crystal; space group; functional; remark; total magnetic moment per atom [Bohr magnetons per atom]
AlGa4Ir6Zn; P4mm, #99; r²SCAN; -; 0.00
C3NTaTi3; Pm-3m, #221; r²SCAN; -; 0.00
Ta8InTe; Cmcm; r2SCAN+rVV10; -; 0.00
B5NaScZr2; P-3m1, #164; r²SCAN; -; 0.00
O6Si2Sn; C2/c, #15; r²SCAN; -; 0.00
RbCaH3; Pm-3m; r²SCAN; -; 0.00
K2BaV2(PO4)4; P-1; r2SCAN+U; the magnetic order is undecided; 0.08
Ti3TaN5; Cmmm; r²SCAN; -; 0.00
Ca7O48PoTa16; Pm, #6; r2SCANh; -; 0.00
Mo2O26W4Y5; P-1, #2; r2SCAN+U; the magnetic order is undecided; 0.03
CdP2S2Ta3; P-6m2, #187; r²SCAN; -; 0.00
C4NTi8; R-3m, #166; r²SCAN; -; 0.00
Cs8F14H8La4Na4O; Pmm2, #25; r2SCAN0; -; 0.00
AgKS; P4/nmm, #129; rev-vdW-DF2; -; 0.00
Ag4As4Ca3S12Zn; R3, #146; r²SCAN; -; 0.00
(CH4)(S8)2; P-4, #81; r2SCAN+rVV10; -; 0.00